Simulation summary

DFT-r2SCAN run on Sc₄AuIn₃ (P4/mmm, no. 123) finished: electronic DOS at the Fermi energy = 0.65 per eV per atom
DFT-r2SCAN run on Ba₂PdPt₃Al₄ (P4̄m2, no. 115) finished: L* value = 83, a* value = -1, color parameter b* = 8, chroma (C*ab) = 9
DFT-r2SCAN run on WCrB (Pnma, no. 62) finished: N_5d(EF) of W in states/(eV·W atom) = 0.55, N_3d(EF) of Cr in states/(eV·Cr atom) = 1.10, N_2p(EF) of B in states/(eV·B atom) = 0.084
DFT-r2SCAN run on Ba₂Pt₆InSi (C2/m, no. 12) finished: average volume of barium atoms by Bader partitioning = 25.8 Å^3, average volume of platinum atoms by Bader partitioning = 24.1 Å^3, average volume of indium atoms by Bader partitioning = 19.2 Å^3, average volume of silicon atoms by Bader partitioning = 10.2 Å^3
DFT-r2SCAN run on ordered Mg₀.₅Zn₂.₅Au₂ (C2/m, no. 12) finished: principal EFG component Vzz at the Mg site = -0.43 ×10²¹ V/m², Mg-site field-gradient asymmetry parameter = 0.21, magnitude of the Mg quadrupole coupling constant = 2.07 MHz, frequency of the uppermost Mg NQR line = 0.615 MHz
DFT-r2SCAN run on PtAg2Au4 (C2/m) finished: DOS at the Fermi level (SOC included) = 0.32 per eV per atom
r²SCAN+U run on Tl₂MnF₅ (P4/mmm, no. 123) finished: magnetization M = 0.00 Bohr magnetons per atom
r²SCAN+rVV10 run on CsMgRuCl6 (P312) finished: electron DOS effective mass = 12 mₑ, effective conduction band density of states (300 K) = 9.9e+20 cm^-3, separation between the lowest conduction band and the next one of the same spin = 0.00 eV, hole mass = 26 mₑ, hole density-of-states effective mass = 14 mₑ, effective density of states for holes at T = 300 K = 1.4e+21 cm^-3